Calculated properties

At the collision-limit rate theory on PBE0-D3(BJ)//ωB97X-D3(BJ) level, the gas-phase insertion YCl3 + SiCl2 → Y(SiCl3)Cl2 (remark: the same calculation in ωB97M-V missed its lab check on rates; no saddle was found, and the real rate may be far lower; a species has a lower isomer; may be far slower at low pressure; the bond is only partly broken in the product) shows an upper-bound log₁₀[k∞(100 °C)/(cm³ molec⁻¹ s⁻¹)] of -9.6, an upper-bound log₁₀[k∞(200 °C)/(cm³ molec⁻¹ s⁻¹)] of -9.5, an upper-bound log₁₀[k∞(300 °C)/(cm³ molec⁻¹ s⁻¹)] of -9.5 and an upper-bound log₁₀[k∞(400 °C)/(cm³ molec⁻¹ s⁻¹)] of -9.4.